PBEsol ΔSCF on r2SCAN+rVV10 geometries predicts that a surface As atom (bonded to 3 Ga and As; 0.2 Å below the adsorbate-free surface's top heavy atom) beside reacted SF6 (split into F3S (with no bond to the surface) and 3 × F (on Ga)) on bare GaAs(110) (coverage 0.74 per nm²) (remark: its lab check passed, but had no case like this; other products may be lower) has a binding energy offset of the arsenic 3d5/2 photoemission peak from the substrate's own peak of 0.25 eV.
HSE06 ΔSCF on r2SCAN+rVV10 geometries gives a surface As atom (bonded to 2 Ga and In, and to Ga of the adsorbate; 0.4 Å below the adsorbate-free surface's top heavy atom) beside reacted GaMe3 (split into C2H6Ga (on As) and CH3 (on Ga)) on clean In0.5Ga0.5As(110) surface (coverage 0.69 per nm²) (remark: its lab check passed, but had no case like this; the alloy is an ordered stand-in; other products may be lower) a binding energy offset of the arsenic 3d5/2 photoemission peak from the substrate's own peak of 0.21 eV.